Computed values

r2SCAN meta-GGA gives TaMn4Rh [F-43m] an atomic volume of 14 Å³/atom.